Computed values

r2SCAN on HSE06 geometries gives substitutional Ge on the Al site in alpha-Al₂O₃ (charge -2, spin 1/2, about C3 symmetry, nucleus: Al with 6 O at 1.87 to 2.06 Å, 2.94 Å from the atom with the most spin) (remark: this charge is never the stable one) a ²⁷Al nuclear quadrupole coupling constant (NQCC) of 3.82 MHz and a spin density integrated over the atom's Voronoi cell of 0.064 electrons.

DFT-HSE06 gives an Al vacancy next to a N vacancy in wurtzite AlN (P6₃mc) (charge +1, spin 1/2, about C1 symmetry, nucleus: Al with 4 N at 1.87 to 1.89 Å, 1.88 Å from the atom with the most spin) a ²⁷Al nuclear quadrupole coupling constant (NQCC) of 3.53 MHz, an asymmetry parameter η of 0.44, a spin density integrated over the atom's Voronoi cell of 0.005 electrons, a PAW-sphere s spin population of the atom of -0.003 electrons, a spin-up minus spin-down p occupation in the atom's PAW sphere of -0.004 electrons and an atomic d spin population ρd (PAW sphere) of 0.005 electrons.